Crystal; System; Method; Total spin-up minus spin-down population of the Ga atoms [electrons]; Total spin-up minus spin-down population of the N atoms [electrons]; Total spin-up minus spin-down population of the Zn atoms [electrons]
alpha-gallium mononitride; Zn_Ga-Zn_Ga associate, charge -1, spin 1/2, about Cs symmetry; DD-PBE0 on HSE06 geometries; -0.01; 0.94; 0.08